Computed values

Formula	Symmetry	Case	Theory	Remark	Result
amorphous InGa3Zn2O8 with an amorphous Al2O3 overlayer	-	added W atom (bonded to 5 O at 1.75 to 1.96 Å; 2.2 Å into the amorphous InGa3Zn2O8 from the interface) at W on Ga's site with added H (charge +4; 2.5 Å into the amorphous InGa3Zn2O8 from the interface) in a stack	r²SCAN ΔSCF on HSE06 geometries	atoms' shifts narrowly missed their lab check; one small model of the interface; includes a wider rearrangement of the stack; an unsure alignment; a lower structure may be missing; a final state kept from drawing electrons into an empty level	W 4f7/2 core-level binding energy referenced to the a-InGa3Zn2O8 VBM (calibrated against one experimental line) 34.06 eV
hydroxylated monoclinic HfO2(-111), with 2.3 terminal OH and 2.3 bridging OH per nm²	-	band of the S-O stretch of O bonded to S (one mode per cell) at the reacting site after the step OH* + MeSO3H → O3SMe* + H2O, 1.3 nm² cell	PBEsol	not checked against measurements; the product may have lower forms; rough, from few k-points	sum of the two in-plane components of the infrared intensity per cell 360 km/mol
orthorhombic Mo2C	#60	Pd_C, chemical-potential range limited by precipitation of the pure elements or by vacancies forming spontaneously, without other compounds as competing phases	RPBE on r²SCAN geometries	not checked against measurements	defect formation energy of dissolved Pd, Mo-rich chemical potentials, bulk Pd reference 4.88 eV; defect formation energy of dissolved Pd, C-rich chemical potentials, bulk Pd reference 5.43 eV
HfO2 in the polar orthorhombic Pca2_1 structure with Se substituted on 1.56% of the anion sites	-	0 GPa, relaxed Hf32O63Se supercell, single domain, 1-axis on the long axis, 3-axis on the polarization vector as defined from cubic fluorite	LDA	not checked against measurements	d33 piezoelectric coefficient -2.7 pm/V; d31 piezoelectric coefficient -1.4 pm/V; d32 piezoelectric coefficient -1.9 pm/V; d15 piezoelectric coefficient -1.7 pm/V; d24 piezoelectric coefficient 8.1 pm/V; effective d33,f of a film clamped by its substrate, along c -3.89 pm/V
tetragonal Ti2N	#136	vacancy-assisted Ca migration, substituting for Ti, as a complex with a vacant Ti site	RPBE on r²SCAN geometries	not checked against measurements	binding energy of the solute–vacancy pair (positive values mean binding) 0.34 eV
w-AlN	-	nearest-neighbor Li_Al–Ti_Al pair, charge 0, spin 1/2, about Cs symmetry, nucleus: N with 4 Al at 1.89 to 1.91 Å, 2.88 Å from the atom with the most spin, mean of 2 alike	HSE06	-	p contribution to the site's PAW-sphere spin magnetisation 0.032 electrons
rhombohedral YOF	#166	Cr_Y, chemical potentials referenced to the elemental phases	rev-vdW-DF2 with HSE06 band edges	not checked against measurements	defect formation energy E^f for a mid-gap Fermi level 6.29 eV; favored charge state for the Fermi level at the gap center 1 e
wurtzite-type GaN with indium substituted on 8.33% of the cation sites	-	film orientation (0001), biaxial strain 0%, one Ga44In4N48 SQS, switching path: uniform, via layered hexagonal	r2SCAN	not checked against measurements	transition-state energy for polarization switching, relative to the initial polar state 558.1 meV per formula unit; ΔE between final and initial polarization states, E_final − E_initial, with dopants kept on their original sites 0.0 meV per formula unit; spontaneous polarization Ps (half the switched charge along c) 130.7 μC/cm2
Si3H8* → SiH3SiHSiH3* + H* on Cl-precovered, Si-terminated NiSi2(111) (8.7 Cl/nm²)	-	surface cell area 1.15 nm²	rev-vdW-DF2	this method missed its lab check on clean surfaces' barriers; the surface itself rearranges	Ea from the adsorbed reactant 1.73 eV; reverse activation barrier from the separately adsorbed products 0.89 eV; transition-state level on the energy profile, with the gas-phase reactant as zero 1.36 eV; change in apparent activation energy relative to the clean surface, both measured from the gas phase 1.39 eV
atomic Ir adsorbed on Si-terminated IrSi(011) (axes b < a < c) precovered with 16.5 Si per nm²	-	1.57 nm² cell	optB88-vdW//rev-vdW-DF2	the same calculation in rev-vdW-DF2 missed its lab check on clean surfaces; the surface itself rearranges	E_form relative to bulk Ir -1.40 eV; change in E_ads with respect to the pristine surface (positive = less strongly bound) -2.49 eV
monoclinic ZrO2	#14	nearest-neighbor Ge_Zr–O_i pair, charge +1, C1 symmetry, local vibrational mode: the only one, mainly a stretch of O-O	r2SCAN	its lab check passed, but had no case like this	harm. freq. 1097 cm-1; harmonic vibrational frequency with ¹⁸O substituted for ¹⁶O at the defect O atom 1066 cm-1; harmonic wavenumber after ¹⁶O → ¹⁸O isotope substitution at an O site 1.34 Å from the defect O atom 1068 cm-1
YAG (Y3Al5O12)	Ia-3d	Br on O's site	HSE06	-	Br–O nearest-neighbour bond length for charge +5 1.74 Å; bromine displacement from the lattice site in the +5 charge state 1.09 Å; Br–O nearest-neighbour bond length for charge +3 1.82 Å; bromine displacement from the lattice site in the +3 charge state 0.81 Å; Br–Al nearest-neighbour bond length for charge +2 2.48 Å; bromine displacement from the lattice site in the +2 charge state 0.58 Å